According to SevenNet-l3i5+D3(BJ) (machine-learned potential), M-YTaO4 has a relative energy E_rel (reference: P2/c structure) of 2.78 meV per atom.